PBE0-D4//rev-vdW-DF2 run on gaseous CuC9H19N2O in the saturated vapor over solid Cu2(C9H19N2O)2 (C9H19N2O has SMILES CCOC(=NC(C)C)[N-]C(C)C), crystalline molecular solid, P21/c symmetry, primitive-cell Z = 2 (remark: the same calculation in rev-vdW-DF2 missed its lab check on differences between like compounds; melting and decomposition are ignored; this method overstates metal-organics' vapor pressures, on average over tenfold; a very soft mode may overstate the entropy and pressure) finished: mole fraction (at the temperature where the vapor pressure is 1 Torr) = 1.8e-25
rev-vdW-DF2 run on gaseous Al2(C4H7O3)2(Me)4 in the saturated vapor over solid Al2(C4H7O3)2(Me)4 (C4H7O3 has SMILES COC(=O)C(C)[O-]), molecular crystal, space group P21/c, 2 formula units per primitive cell, hypothetical packing copied from the Ga analogue (remark: this method missed its lab check on differences between like compounds; melting and decomposition are ignored; this method overstates metal-organics' vapor pressures, on average over tenfold; this functional's sublimation energies depend on the pseudopotentials) finished: mole fraction (at the temperature where the vapor pressure is 1 Torr) = 0.93